Q: What does HSE06-D3(BJ)//r2SCAN+rVV10 give for the reaction O-H* + BH3 → O-BH2* + H2 (first ligand exchange) on hydroxylated monoclinic HfO₂(1̄11), with 2.3 terminal OH and 2.3 bridging OH per nm² (1.31 nm² cell)?
A: The theoretical gap between the highest occupied and lowest unoccupied levels of the unreacted thin slab (surface states included) is 5.93 eV, the ε_HOMO of the starting slab relative to the vacuum level is -7.76 eV and the slab LUMO energy relative to vacuum before the reaction step is -1.83 eV.